formula	case	method	remark	result
AlN(0001) with θ(NH2) = 0.75 and θ(NH3) = 0.25 per top-layer Al atom	reaction N-H* + Ru(C6H6)(chd) → N-Ru(chd)(C6H6·H)* (Ru(C6H6)(chd) = (benzene)(1,3-cyclohexadiene)ruthenium), 1.00 nm² supercell	ωB97M-V//r²SCAN+rVV10	not checked against measurements; the polar slab has an unscreened field	reaction energy (from the separated reactants to the adsorbed products) 2.20 eV
reaction BC* → B* + C* on Ni-terminated δ-Ni2Si(100) (axes b < a < c)	-	RPBE//rev-vdW-DF2	not checked against measurements	reaction energy (each species adsorbed separately) 0.56 eV
bare Ru(0001) slab	reaction MoO2Cl2 → MoO2Cl* + Cl* at a full inhibitor layer of aniline (bound by aniline → C6H6N* + ½ H2; 1.9 per nm²), 1.57 nm² supercell	optB88-vdW//r²SCAN+rVV10	not checked against measurements	reaction energy (from the separated reactants to the adsorbed products) -3.50 eV
reaction MoI* + H* → Mo* + HI* on Si-terminated Mo3Si(110)	-	r²SCAN+rVV10//rev-vdW-DF2	this method puts whole depositions too far uphill	reaction energy (each species adsorbed separately) 1.87 eV
1,3-CHD* → cyclo[CH2CHCHCHCHCH]* + H* on the Mo(110) surface	chd: 1,3-cyclohexadiene	optB88-vdW//rev-vdW-DF2	not checked against measurements	reaction energy (each species adsorbed separately) -0.58 eV
the reaction MoO2Cl2* + SiCl3* → MoO2Cl* + SiCl4* on Si-terminated hexagonal MoSi2(10-11)	-	rev-vdW-DF2	this method puts whole depositions too far uphill	reaction energy (each species adsorbed separately) 0.31 eV
the reaction cyclo[CH2CH2CH2CHCH2CH2CHCH]* → cod* + H* on Rh(111)	cod: 1,5-cyclooctadiene	r²SCAN+rVV10//rev-vdW-DF2	not checked against measurements; the slab's lower magnetic state isn't used	reaction energy (each species adsorbed separately) -0.43 eV
H-passivated Si(100)-2×1 with each dimer atom bonded to one H	reaction Si-H* + MoCp2H2 → Si-MoH2(C5H5)* + CpH (MoCp2H2 = bis(cyclopentadienyl)dihydridomolybdenum), 1.18 nm² supercell	HSE06-D3(BJ)//r²SCAN+rVV10	not checked against measurements	reaction energy (from the separated reactants to the adsorbed products) 0.40 eV; reaction energy (from the separated reactants to the separated products) 1.72 eV; reaction energy (from the separated reactants to the separated products, with the surface annealed) 0.55 eV; desorption energy of the gaseous product 1.31 eV
a-SiO2 with an OH site density of 4.1 sites/nm²	reaction O-H* + Ru(EtCp)(NC4H4) → O-Ru(EtCp)* + pyrrole (Ru(EtCp)(NC4H4) = (ethylcyclopentadienyl)(pyrrolyl)ruthenium) at a full inhibitor layer of acetic acid (bound by AcOH + OH* → C2H3O2* + H2O; 3.4 per nm²), 1.45 nm² supercell	optB88-vdW//r²SCAN+rVV10	not checked against measurements; one patch of a glass that a learned potential made; the slab has a lower form	reaction energy (from the separated reactants to the adsorbed products) 0.18 eV
hydrogenated amorphous silicon carbon nitride (SiCN:H) with 39 at.% H (model composition Si36N22C28H54)	reaction Si-H + HCl → Si-Cl + H2 of one molecule with one Si-H bond, at one Si–H bond of length 1.49 Å chosen for a low saddle-point energy, with nearest neighbours 1 H, 1 N and 2 C for the attacked atom and 1 Si for the leaving atom	r²SCAN on r²SCAN+rVV10 geometries	the same calculation in r2SCAN+rVV10 missed its lab check on reaction energies; the glass is a bond-switching model	reaction energy (from the free gas and the empty glass, with the by-product removed to the gas, negative if favourable) -1.00 eV
amorphous Si3N4 with 4.3 × 10¹⁴ F/cm² and 4.3 × 10¹⁴ NH/cm²	reaction N-H* + HfCp(NMe2)3 → N-Hf(C5H5)(NMe2)2* + HNMe2 (HfCp(NMe2)3 = (cyclopentadienyl)tris(dimethylamido)hafnium), 1.16 nm² supercell	rev-vdW-DF2//r²SCAN+rVV10	not checked against measurements; its edge-sharing tetrahedra may be unusually reactive; one patch of a glass that a learned potential made; the slab has a lower form	reaction energy (from the separated reactants to the separated products, with the surface annealed) -0.79 eV
the reaction SiH2F* → SiH2* + F* on W(110)	-	r²SCAN+rVV10//rev-vdW-DF2	not checked against measurements	reaction energy (each species adsorbed separately) 0.27 eV
CCH2CH2CCCHCHC* → CCH2CH2C* + CCHCHC* on Ir(111) precovered with 5.8 O atoms/nm²	surface cell area 1.03 nm²	RPBE//rev-vdW-DF2	not checked against measurements; the layer rearranges into a higher form than its reference, and a lower one may exist	reaction energy (each species adsorbed separately) -0.04 eV
dissociation of adsorbed AlH(CH3)2F into adsorbed AlH(CH3)F and CH3 on the Al-terminated Al3Ta(110) surface	-	r²SCAN+rVV10//rev-vdW-DF2	this method puts whole depositions too far uphill	reaction energy (each species adsorbed separately) -0.20 eV
hydroxylated m-ZrO2(-111) with 4.5 bridging OH groups per nm²	reaction O-H* + HfCl4 → O-HfCl3* + HCl (first ligand exchange), 1.33 nm² surface cell	rev-vdW-DF2//r²SCAN+rVV10	not checked against measurements	reaction energy (from the separated reactants to the separated products) -1.62 eV; reaction energy (from the separated reactants to the adsorbed products, before desorption) -2.22 eV; desorption energy of the gaseous product 0.60 eV
the reaction CH2CCHC* → CH2CCC* + H* on Ni/Si-terminated NiSi(111)	-	rev-vdW-DF2	not checked against measurements	reaction energy (each species adsorbed separately) -0.20 eV
bare Cu(111) slab	reaction [CH3S]* + HfCl4 → Cl* + [CH3S]HfCl3 at a full inhibitor layer of methanethiol (bound by MeSH → CH3S* + ½ H2; 6.1 per nm²), 1.48 nm² supercell	optB88-vdW//r²SCAN+rVV10	not checked against measurements; the separated products may be too high	reaction energy (from the separated reactants to the separated products) 0.80 eV
a-Al2O3 with an OH site density of 7.2 sites/nm²	reaction TiCl4 → TiCl3* + Cl*, 1.11 nm² supercell	rev-vdW-DF2//r²SCAN+rVV10	not checked against measurements; one patch of a glass that a learned potential made; other bonds change too; the slab has a lower form	reaction energy (from the separated reactants to the adsorbed products) -1.06 eV
elementary step *CoO(Me-amd) → *Co(Me-amd) + *O over Co(0001)	Me-amd: N,N'-dimethylacetamidinate	rev-vdW-DF2	this method puts whole depositions too far uphill	reaction energy (each species adsorbed separately) 0.17 eV
the reaction CH2NH* → CH2N* + H* on N/Ti-terminated TiN(100)	-	r²SCAN+rVV10//rev-vdW-DF2	not checked against measurements	reaction energy (each species adsorbed separately) 0.51 eV
reaction Ti(N(CH3)2)2* → Ti(N(CH3)2)* + N(CH3)2* on Si/Ti-terminated C54-TiSi2(131) (axes a < b < c)	-	RPBE//rev-vdW-DF2	this method puts whole depositions too far uphill	reaction energy (each species adsorbed separately) 0.95 eV
ligand dissociation over Si-terminated CoSi2(111) (*Co(CH3N(CH2)CH2CH2N(CH3)CH3) → *Co + *CH3N(CH2)CH2CH2N(CH3)CH3)	-	RPBE//rev-vdW-DF2	this method puts whole depositions too far uphill	reaction energy (each species adsorbed separately) 0.44 eV
Mo(OH)Cl* dissociation to MoCl* + OH* on β-Mo2N(001) (Mo/N termination)	-	optB88-vdW//rev-vdW-DF2	this method puts whole depositions too far uphill	reaction energy (each species adsorbed separately) 0.78 eV
OH-covered Cu2O(100) (5.6 bridging OH per nm²), a model for native Cu oxide	reaction Hf(NMe2)4 → Hf(NMe2)3* + NMe2* (Hf(NMe2)4 = tetrakis(dimethylamido)hafnium) at a full inhibitor layer of 3-hexyne (bound by hexyne + H* → C6H11*; 2.8 per nm²), 1.43 nm² supercell	optB88-vdW//r²SCAN+rVV10	not checked against measurements; a product has no bond to the surface, and might desorb; a surface atom is drawn up, over an unknown barrier	reaction energy (from the separated reactants to the adsorbed products) 0.43 eV